Task: estimate the PBEsol result for Co9MnV2 (P4/mmm, No. 123).
Answer: K0 268 GPa

Q: What does PBEsol give for VZnInF6 (P312, No. 149)?
A: The magnetization M is 0.22 μB per atom.

Q: What does SevenNet-0 (machine-learned potential) give for ordered Ba0.5Sr0.5In2O4 (Pm, No. 6)?
A: The heat of formation is -1.94 eV/atom.

Task: estimate the r2SCAN+rVV10 result for a neutral Cr vacancy in WCrCo2 (P4/mmm) (32-atom cell).
Answer: density of electronic states g(E) within roughly 0.4 eV on either side of the Fermi level 0.863 states/eV per atom

Task: estimate the PBEsol result for ZrBiLaSrO6 (R3, No. 146).
Answer: K0 92 GPa

Task: estimate the PET-OMat-S (machine-learned potential) result for the (11-20) surface of Hf3NbC2Si2 (P3m1) (4.8 Å film).
Answer: specific surface energy 2.08 J/m^2

Q: What does r2SCAN+D3(BJ)-ATM give for the (001) surface of SnNbZr (I4/mmm, No. 139) (15.4 Å film)?
A: The specific surface energy is 1.49 J/m^2.

Task: estimate the HISS result for a (010) surface slab of InPt5 (about 12 Å thick).
Answer: density of electronic states g(E) within roughly 0.2 eV on either side of the Fermi level 0.587 states/eV per atom

Task: estimate the HSE06 result for the (100) surface of Mo2Ge3 (C2/m) (11.1 Å film) (remark: doubtful: it includes the strain energy of another functional's geometry).
Answer: specific surface energy 1.34 J/m^2

Q: What does PBEsol give for ordered Sb3Te0.5Se1.5 (Pm, No. 6)?
A: The mean atomic volume is 27.9 Å^3/atom.

Task: estimate the HSE06 result for a neutral Pt monovacancy (site 2 of 2) in PtRh2Y (C2/m, No. 12) (36-atom cell).
Answer: density of electronic states g(E) within roughly 0.4 eV on either side of the Fermi level 0.494 states/eV per atom

Task: estimate the N12 result for the (010) surface of OsLi3O4 (C2/m, No. 12) (4.3 Å film) (remark: not the ground state).
Answer: density of electronic states g(E) within roughly 0.2 eV on either side of the Fermi level 0.305 states/eV per atom, spin polarization near the Fermi level 92.75 % and max. atomic spin moment ms 1.372 μ_B

Task: estimate the HSE06 result for a Si dopant on an As site (site 1 of 4) in Al5InP2As4 (P1, No. 1) (1 in 8).
Answer: calculated largest gap near EF 1.604 eV and calculated gap between the highest occupied and lowest unoccupied levels 0.000 eV

Q: What does optPBE-vdW give for Ga3Mo3B (Imm2, No. 44)?
A: The density of electronic states g(E) within roughly 0.4 eV on either side of the Fermi level is 0.755 states/eV per atom.

Q: What does r2SCAN give for Bi3Sc6SbTe2 (C2, No. 5)?
A: The density of electronic states g(E) within roughly 0.4 eV on either side of the Fermi level is 0.485 states/eV per atom and the mixing energy relative to Sc3Sb2Te and Sc3Bi2Te in the C2/c structure is -0.133 meV per atom.

Q: What does r2SCAN give for a neutral Zr monovacancy in GaIrZr4 (P4/mcc, No. 124) (24-atom cell, from the pure elements)?
A: The defect formation enthalpy ΔHf is 2.92 eV.

Task: estimate the HSE06 result for the (010) surface of NaHgSe (C2/m) (8.0 Å film).
Answer: calculated band gap 2.66 eV

Q: What does PBEsol give for CaPd6Bi (P4/mmm)?
A: The unit cell dimension a is 4.064 Å and the c-axis lattice parameter is 8.072 Å.

Q: What does r2SCAN+rVV10 give for the (010) surface of Ag2GeSSe2 (Cmc2_1, No. 36) (3.6 Å film)?
A: The calculated band gap is 1.73 eV.

Task: estimate the PBEsol result for an In dopant on an Al site (next to 6 Al and 6 Cu) in Al2Cu2Ni (R3m, No. 160) (1 in 14).
Answer: density of electronic states g(E) within roughly 0.4 eV on either side of the Fermi level 0.498 states/eV per atom

Q: What does HSEsol give for AuCr4GeC2 (P-6m2, No. 187) (remark: doubtful: a missing or small moment may come from starting with too little spin, or none)?
A: The density of electronic states g(E) within roughly 0.4 eV on either side of the Fermi level is 0.567 states/eV per atom.

Q: What does SCAN+rVV10 give for a neutral Al vacancy (site 1 of 2) in ScGa3Al2N6 (R3) (48-atom cell)?
A: The net spin magnetic moment per cell is 3 μ_B and the max. atomic spin moment ms is 0.475 μ_B.

Task: estimate the r2SCAN result for SnZnNi6 (P-6m2, No. 187).
Answer: density of electronic states g(E) within roughly 0.4 eV on either side of the Fermi level 0.830 states/eV per atom, spin polarization near the Fermi level -42.81 % and max. atomic spin moment ms 0.314 μ_B

Task: estimate the r2SCAN+D3(BJ)-ATM result for CsCl-type PdCa (remark: doubtful).
Answer: mean Fermi velocity ⟨vF⟩ 7.049 10⁵ m/s

Q: What does PBEsol give for the (100) surface of RuCoSrGe2 (I-4m2, No. 119) (8.2 Å film)?
A: The CBM depth below vacuum is 4.01 eV.

Q: What does PET-MAD-S 1.6 (machine-learned potential) give for the (010) surface of In4AlN5 (Cm) (3.4 Å film)?
A: The specific surface energy is 1.30 J/m^2.

Q: What does SevenNet-0 (machine-learned potential) give for MnPt4Co4 (I4/mmm)?
A: The mean atomic volume is 13.4 Å^3/atom.

Q: What does WC give for a (001) film of MgZrSb (about 7 Å thick (on the ordered crystal's own axes), with Y for the outermost Mg)?
A: The calculated band gap is 0.00 eV.

Q: What does r2SCAN give for a Ga dopant on an Au site in Au2YMg2 (I4/mmm, No. 139) (1 in 10)?
A: The substitution energy E_sub is 0.56 eV.

Task: estimate the PBEsol result for a Fe dopant on a Si site in Ir2Si (Pnma, No. 62) (1 in 8).
Answer: substitution energy E_sub 1.84 eV

Q: What does HSE06 give for Hg substituting for Cd (site 1 of 4) in Mg3Cd4Se2Te5 (P1) (1 in 8)?
A: The calculated largest gap near EF is 1.881 eV and the calculated gap between the highest occupied and lowest unoccupied levels is 1.881 eV.

Q: What does HSE06 give for a Te dopant on a Br site in ordered Ca2NBr0.5I0.5 (R-3m, No. 166) (1 in 4) (remark: doubtful)?
A: The net spin magnetic moment per cell is 0.000 μ_B and the max. atomic spin moment ms is 0.000 μ_B.